Computed values

| compound | system | method | remark | result |
|---|---|---|---|---|
| a-HfO2 (6.7 OH/nm²) | reaction [C4H10O3P]H* + HfI4 → [C4H10O3P]HfI3* + HI at a full inhibitor layer of butylphosphonic acid (bound by BuPO3H2 + OH* → PC4H10O3* + H2O; 3.3 per nm²), 1.19 nm² cell, gas at 10 Pa | transition-state theory on optB88-vdW//r2SCAN+rVV10 | not checked against measurements; from a constrained structure, not a true saddle; one patch of a glass that a learned potential made; the top may be a constrained point on the way into the layer; with estimated vibrations | base-10 logarithm of the per-site net rate in s⁻¹ at 150 °C, assuming no competing reactions 2.3; base-10 logarithm of the per-site net rate in s⁻¹ at 250 °C, assuming no competing reactions 1.4; base-10 logarithm of the per-site net rate in s⁻¹ at 350 °C, assuming no competing reactions 0.9 |
| tetragonal (P42/nmc) ZrO2 with Y on 3.12% of the cation sites, Ga on 3.12% of the cation sites and compensating vacancies on 1.56% of the O sites | stress-free, one quasi-random Zr30YGaO63 cell | r²SCAN | the same calculation in r2SCAN+rVV10 missed its lab check | relative energy with respect to the ferroelectric Pca2_1 phase -2.1 meV per formula unit |